First-principles data

α-ZrI2 in P21/m, sheet, 4 layers by r²SCAN+D3(BJ) -> electron affinity 3.78 eV
Nb$_3$In intermetallic in P4/mmm, tetragonal, (110) surface plane, 7.2 Å film by r²SCAN+SOC -> work function 4.60 eV
Hf2ZrCo3 in P4/mmm by r2SCAN meta-GGA (remark: doubtful) -> elastic constant C44 75.99 GPa, largest spin moment on one atom 1.454 μB, Poisson's ratio (Hill average) 0.270, longitudinal speed of sound in a polycrystal 4.821 km/s, transverse speed of sound in a polycrystal 2.705 km/s, elastic Debye temperature 354.8 K
Ba$_2$YPd$_3$Sb$_4$ (barium yttrium palladium antimonide) in C222, orthorhombic, Ag$_{Pd}$ defect (4-fold site), 1 in 9 by r2SCAN meta-GGA -> lattice constant a 6.759 Å, lattice constant b 6.749 Å, lattice constant c 11.81 Å, mean distance from the doped site to its 4 nearest neighbours 3.016 Å, change in volume per atom 0.983 %
InGeTe$_3$, nanosheet by HSE06 hybrid DFT -> ionization potential 5.72 eV
Sn$_2$Nb$_2$S$_7$Se in P3m1, trigonal, V$_{Nb}^{0}$ defect (next to 3 S and 3 Se), 36-atom cell by BEEF-vdW -> density of states within about 0.4 eV of the Fermi level 0.271 states/eV per atom
ScZrSnC (scandium zirconium tin carbide) in P6$_3$mc, hexagonal, (11$\bar{2}$0) surface plane, 6.7 Å film by r2SCAN meta-GGA -> work function 3.08 eV
MgBa$_2$TeO$_6$ in Fm$\bar{3}$m, cubic by GW (G0W0 from PBEsol) -> calculated widest gap near the Fermi level 4.264 eV, calculated gap between filled and empty levels 4.264 eV
VRh5 in Cmmm, (010) surface, 5.6 Å film by LDA (VWN) -> density of states within about 0.2 eV of the Fermi level 0.979 states/eV per atom
Co$_2$AgSb$_4$ (cobalt silver antimonide) in C2/m, monoclinic by PBEsol+DMFT -> largest lasting moment of a d shell in the paramagnet 0.112 μB, largest instantaneous moment of a d shell 1.340 μB, mass enhancement of the quasiparticles 1.204
CsRbK2OI2 in I4mm, neutral Cs-on-Rb antisite, 35-atom cell, from the pure elements by r2SCAN meta-GGA -> formation energy -0.11 eV
Ti4AuAsN2 in P-6m2, Ge substituting for As, 1 in 4 by r2SCAN meta-GGA -> density of states within about 0.4 eV of the Fermi level 0.519 states/eV per atom
Hf$_2$PdGe$_2$ (hafnium palladium germanide) in P4/mbm, tetragonal, (100) surface plane, 13.1 Å film by optB88-vdW -> work function 3.77 eV
Ni$_2$Ag$_2$In$_5$Bi intermetallic in P3m1, trigonal, (11$\bar{2}$0) surface plane, 4.5 Å film by r²SCAN+rVV10 (remark: doubtful: it includes the strain energy of another functional's geometry) -> surface energy 0.73 J/m²
MgV$_2$O$_4$ (magnesium vanadium oxide) in I4$_1$/amd, tetragonal, Cr$_{V}$ defect, 1 in 8 by r2SCAN meta-GGA (remark: doubtful: the reference from which the result counts may be unsound) -> change in volume per atom 0.441 %
ErAl$_3$C$_3$ (erbium aluminum carbide) in P6$_3$/mmc, hexagonal by HSE06 hybrid DFT -> density of states within about 0.4 eV of the Fermi level 0.006 states/eV per atom, largest spin moment on one atom 2.993 μB
AlB2-type YB$_2$ by TM -> density of states within about 0.4 eV of the Fermi level 0.333 states/eV per atom
elpasolite CrNaRb$_2$F$_6$, Cs$_{Rb}$ defect, 1 in 6 by r2SCAN meta-GGA -> lattice constant a 8.443 Å, mean distance from the doped site to its 12 nearest neighbours 3.028 Å, change in volume per atom 1.803 %
Mg$_2$TeCl$_2$ in R$\bar{3}$m, rhombohedral, Sb$_{Te}$ defect, 1 in 7 by SCAN+rVV10 (remark: doubtful: it includes the strain energy of another functional's geometry) -> substitution energy 1.85 eV
NiAu$_8$ intermetallic in I4/mmm, tetragonal by MACE-MPA-0 (machine-learned potential) -> elastic constant C44 35.73 GPa, Poisson's ratio (Hill average) 0.418, longitudinal speed of sound in a polycrystal 3.133 km/s, transverse speed of sound in a polycrystal 1.177 km/s, elastic Debye temperature 153.8 K
TiGeO$_4$ in P2/c, monoclinic, Er$_{Ti}$ defect, 1 in 4 by GGA-PBEsol -> net spin moment of the cell 4 μB, largest spin moment on one atom 3.089 μB
HfZrW2C4 in C2/m, (010) surface, 6.3 Å film by HSE12s -> work function 3.70 eV
KNaAl$_2$Si$_2$ (potassium sodium aluminum silicide) in P4mm, tetragonal, V$_{Al}^{0}$ defect, 48-atom cell by HSE03 -> largest spin moment on one atom 0.049 μB
orthorhombic MnBiO$_3$(100), 11.2 Å film by r²SCAN+rVV10 -> ionization potential 5.10 eV